Computed values

binary-encounter-Bethe (BEB) theory on Hartree-Fock orbitals with an ωB97M-V threshold run on gaseous W(NH2)3, name: triamidotungsten (remark: not checked against measurements) finished: electron-impact ionisation rate coefficient for Maxwellian electrons at kT = 2 eV = 9.1e-16 m³/s, electron-impact ionisation rate coefficient for Maxwellian electrons at kT = 3 eV = 5.2e-15 m³/s
HISS run on m-ZrO₂, zirconium self-interstitial, total magnetic moment 0 μB for q = 0 and 1 μB for q = -1, metastable configuration at q = 0 (remark: this method missed its lab check) finished: (-/0) defect level above the top of the valence band = 5.54 eV, (-/0) defect level below the bottom of the conduction band = 0.60 eV
r2SCAN with half a core hole run on a-InZnO (In:Zn = 2:1), O atom (neighbours Zn at 2.01 Å (which has 5 O), In at 2.10 Å (6 O), In at 2.18 Å (6 O), In at 2.23 Å (6 O)), quenched structure 4, no defects, broadening of 1 eV, energy axis shifted so the ZnO peak matches experiment (remark: such values missed their lab check; a learned potential made the glass) finished: oxygen K-edge XAS onset (0.25 Mb cross-section threshold) = 531.58 eV, spectral centroid E_c of the oxygen K-edge absorption in the range 528 to 548 eV = 538.50 eV, position of the 1st of 2 absorption peaks at the O K edge = 534.1 eV, photon energy of O K-edge absorption peak 2 of 2 = 538.7 eV
HISS run on O vacancy close to the o-Hf₀.₅Zr₀.₅O₂(100)/a-Al₂O₃ heterointerface, 5.9 Å into the orthorhombic Hf0.5Zr0.5O2 from interface 1, total charge 0, reaction: among the atoms of the O vacancy + H2, a step that breaks Zr-H and Hf-H and forms Hf-H (remark: one path at one site in one model; the start was held apart, and is no minimum; not checked against measurements) finished: energy of the reaction-path starting point relative to the neutral site and H₂ at infinite separation = -0.33 eV
PBE0-D3(BJ)//ωB97X-D3(BJ) (ωB97X-V for some structures) run on product complex for the gas-phase ligand-exchange reaction NiCl₂ + AlI₃ → NiClI + AlClI₂, on the triplet surface (remark: not checked against measurements) finished: ΔH_298 with respect to the isolated reactants = -197.9 kJ mol⁻¹
HSE06 on r2SCAN+rVV10 geometries run on Sr,Nb:HfO₂, orthorhombic Pbcn, 3.12% Sr + 6.25% Nb on cation sites, zero pressure, one Hf₂₉Nb₂SrO₆₄ SQS (remark: not checked against measurements) finished: highest occupied energy level vs. that of the polar Pca2_1 polymorph, aligned on the anions = -0.28 eV, CBM relative to the polar Pca21 phase's CBM, anion-aligned = 0.24 eV
B2GP-PLYP-D3(BJ)//ωB97X-D3(BJ) run on the gas-phase dissociative electron attachment e⁻ + Cr(C6H6)(CO)3 → Cr(C6H6)(CO)2⁻ + CO (remark: not checked against measurements; the double hybrid and the other functionals disagree; spin-contaminated) finished: thermochemical threshold at 0 K = 2.61 eV
HSE run on wurtzite AlN, substitutional silver impurity at the aluminum site, net magnetization 2 μB (q = 0), 1 μB (q = -1) (remark: such values missed their lab check) finished: photoluminescence linewidth at 0 K for recombination of a conduction-band electron with the defect in charge state 0 = 0.47 eV, FWHM at 0 K of the luminescence from hole capture by a centre of charge -1 = 0.45 eV
r2SCAN ΔSCF on r2SCAN+rVV10 geometries run on bare monoclinic HfO2(001), Cl atom (bonded to Cl, and to O and Hf of the surface) of intact adsorbed Cl2, coverage 0.95 per nm² (remark: not checked against measurements; the surface is metastable, as it has a lower form; partly dissociated, with a bond stretched by over 18%; at best metastable, as a reacted form is lower; a bond of the surface opens) finished: chlorine 2p3/2 binding energy shift excluding final-state relaxation (measured from Cl bonded to one neighbouring Cl in Cl₂ vapour) = 1.15 eV
r²SCAN run on Ni₂Al₃ in P3̄m1, substitutional rhodium impurity at the nickel site (remark: not checked against measurements) finished: solution energy of Rh relative to bulk Rh and bulk Ni = -0.56 eV
RPBE on r2SCAN geometries run on Mo₂N in I4₁/amd, substitutional iron impurity at the molybdenum site (remark: not checked against measurements; the host's order may not be its lowest; the perfect host can distort, which makes this less sure; may not be converged with the cell's size) finished: solution energy of Fe relative to bulk Fe and bulk Mo = 0.25 eV
optB88-vdW//rev-vdW-DF2 run on SiH4 adsorbed on Si-terminated tetragonal MoSi2(112) precovered with 6.5 I per nm², 1.24 nm² cell (remark: the same calculation in rev-vdW-DF2 missed its lab check on clean surfaces; the surface itself rearranges; the layer has a lower arrangement that the search missed) finished: adsorbate binding energy (negative = attractive) = -0.37 eV, adsorption energy difference from the bare surface (positive if weaker) = -0.09 eV
RPBE run on Sn diffusion along the coincidence interface of Cu(111) with Ta-terminated trigonal Ta2N(0001), commensurate 13:9 interface supercell, rotated 13.9°, Ta₂N strained -1.2%/-1.2% (remark: the same calculation in r2SCAN missed its lab check; an idealized interface) finished: sum of migration energy along [1̄01] and any defect formation energy = 1.40 eV, sum of migration energy along [12̄1] and any defect formation energy = 1.40 eV, activation energy difference relative to bulk diffusion, along the easiest direction = -0.05 eV, activation energy of the triple product sδD_gb minus that of bulk diffusion (easiest direction) = -0.52 eV
B2GP-PLYP-D3(BJ)//ωB97X-D3(BJ) run on the gas-phase dissociation ScCp2Br → ScCpBr + Cp (remark: not checked against measurements) finished: energy required to break the bond at T = 0 K = 4.44 eV
TASK on r2SCAN+rVV10 geometries run on 2H-WSe₂ (space group P63/mmc) with F replacing 2.08% of the Se atoms (6.7×10²⁰ cm⁻³), bulk, supercell with neutral dopants, fixed undoped r2SCAN+rVV10 lattice, Wyckoff site symmetry m, spin-orbit coupling omitted (remark: not checked against measurements; another form is close in energy, and other methods may prefer it) finished: doping-induced valence band edge shift (aligned at the host cores) = -0.006 eV, unfolded spectral weight of the valence band maximum = 98 %, F-projected weight of the valence-band edge = 0.2 %, difference in valence band edge energy between spin channels (minority minus majority) = 0.022 eV, shift of the conduction band minimum on doping, referenced to the host atomic cores = 0.009 eV, spectral weight retained by the conduction band edge = 92 %
r2SCAN+rVV10 run on lone Ni adatom at a square-microfaceted A step on Hf(0001) (remark: the slab's magnetism may be an artefact) finished: adsorption energy difference between the foot of the step and the terrace (step minus terrace, negative if the step is favored) = -0.772 eV
r2SCAN+rVV10 run on Si₀.₅Ge₀.₅(100) with all dimers as OH–Si–Ge–H, alternating in orientation along the row, Cl atom (bonded to Si of the surface) of reacted ClF3 (split into Cl (on Si) and 3 × F (on Si)), surface coverage 0.82 nm⁻² (remark: one random arrangement of the alloy; other products may be lower) finished: Cl–Si bond length to the surface = 2.04 Å, z − z(top heavy atom of the adsorbate-free surface) = 1.6 Å
PBEsol on HSE06 geometries run on monoclinic Ga₂O₃, substitutional molybdenum impurity at the gallium site, charge 0, spin 3/2, on the Ga site with 6 O at a mean 2.00 Å, about Cs symmetry, nucleus: Mo with 6 O at 2.06 to 2.13 Å, part of the defect and with the most spin (remark: transition-metal guests' couplings missed their lab check; the orbital term is left out, and may be large) finished: ⁹⁵Mo Fermi-contact hyperfine constant = 56.7 MHz, anisotropic ⁹⁵Mo hyperfine constant b (A∥ = a + 2b) = 1.06 MHz
transition-state theory on rev-vdW-DF2//r2SCAN+rVV10 run on clean Ge(001)-2×1, reaction B(CH3)3(g) → B(CH3)2* + CH3* (dissociative adsorption; the two halves go to the two atoms of one dimer) at whichever two nearby dimer atoms give the lowest path (bare Ge and bare Ge), 2.56 nm² cell (remark: r2SCAN+rVV10 missed its lab check on barriers) finished: lg(r/s⁻¹) per free surface site, gas → TS, 1 Torr, 300 °C = -2.4, lg(r/s⁻¹) per free surface site, gas → TS, 1 Torr, 400 °C = -2.0, lg(r/s⁻¹) per free surface site, gas → TS, 1 Torr, 500 °C = -1.7, log10(k/s⁻¹) from the adsorbed state at 300 °C = 6.2, log10(k/s⁻¹) from the adsorbed state at 400 °C = 7.1, log10(k/s⁻¹) from the adsorbed state at 500 °C = 7.8
r2SCAN+rVV10 run on 2H-WS2 (P63/mmc) with Os on 4.17% of the W sites (7.7×10²⁰ cm⁻³), bulk layered crystal, periodic array of neutral dopants, at the undoped r2SCAN+rVV10 lattice, lowest competing form, site symmetry -6m2 (remark: not checked against measurements) finished: ΔE relative to the preferred form with site symmetry mm2 = 0.40 eV, interatomic distance from Os averaged over its first nearest neighbors (1NN) = 2.386 Å, distance of Os from the ideal lattice position = 0.00 Å, magnetic moment per dopant atom = 1.81 μ_B
GGA-PBEsol run on β-Si₃N₄(0001) surface terminated with 6.0 NH₂ and 6.0 NH per nm², band of the symmetric N-H stretch of hydrogen-bonded NH2 bonded to Hf and Si (one mode per cell) at the reacting site before the step N-HfCl3* + N2H4 → N-HfCl2(NHNH2)* + HCl (earlier: HfCl4 binds at N-H and loses Cl as HCl), simulation cell of 1.5 nm² (remark: not checked against measurements) finished: IR intensity per cell from the dynamic dipole normal to the surface = 0.0 km/mol
HSE run on Pb₂ZrTiO₆ in R3m, substitutional nickel impurity at the titanium site (remark: less sure for a partly filled d or f shell; the host's gap is unsure; this method missed its lab check) finished: (-/2+) defect level above the top of the valence band = 0.42 eV, (-/2+) defect level below the bottom of the conduction band = 3.50 eV, (2-/-) defect level above the top of the valence band = 0.48 eV, (2-/-) defect level below the bottom of the conduction band = 3.44 eV
r2SCAN on PBEsol geometries run on TiSi₂ in Fddd, Ta randomly substituted for Ti, c = 2.9/100 per lattice site, or 9% relative to Ti sites only finished: approximate relative contribution of titanium to the PDOS at E_F = 77 %, approximate relative contribution of silicon to the PDOS at E_F = 18 %, approximate relative contribution of tantalum to the PDOS at E_F = 6 %
rev-vdW-DF2//r2SCAN+rVV10 run on InN (101̄0) surface, otherwise clean, reaction NH3(g) + H* → NH2* + H2(g) (exchange with a surface group; the molecule's H atom bonds to the surface group's H atom, and the rest of the molecule stays on the surface) at a surface In atom, surface supercell of 1.61 nm² (remark: not checked against measurements; a lower path may exist) finished: activation barrier from the adsorbed state = 1.62 eV, E_TS relative to separated reactants = 0.23 eV, reverse barrier from the adsorbed products = 0.64 eV